LAK with a full core hole on r2SCAN geometries predicts that an O atom (neighbours Ga at 1.81 Å (which has 4 O), Zn at 1.88 Å (4 O), Zn at 1.95 Å (4 O)) in low-density amorphous InGaZnO4 (5.53 g/cm³) (melt-quench model no. 6, without defects, 1 eV smearing, energy calibration from the experimental ZnO peak position) (remark: not checked against measurements; a learned potential made the glass) has a cross-section at the top of the only O K-edge NEXAFS peak of 1.11 Mb.

RPBE//r2SCAN+rVV10 gives the reaction 1/2 S2(g) → S(surface) on initially clean Cu(100) after adsorption of 3.9 S atoms per nm² (simulation cell with a 1.01 nm² cross-section parallel to the surface) (remark: r2SCAN+rVV10 missed its lab check) a cumulative average reaction energy up to this coverage, starting from zero of -2.04 eV and a mean ΔE_rxn from 1.0 nm⁻² up to this coverage of -2.06 eV.

HSE06 on r2SCAN geometries predicts that an O atom (bonded to 1 In and 2 Zn at 1.93 to 2.05 Å) in a-In–Ga–Zn–O with cation ratio In:Ga:Zn = 2:1:3 (melt-quench model no. 4, without defects) (remark: such values missed their lab check; a learned potential made the glass) has an oxygen-17 quadrupolar coupling C_Q of 5.22 MHz.

rev-vdW-DF2 with HSE06 band edges predicts that bismuth replacing germanium in rutile germanium dioxide (atoms exchanged with reservoirs of the pure elements) (remark: not checked against measurements) has a formation energy with the Fermi level at midgap of 4.29 eV and a stable charge state q at midgap E_F of 1 e.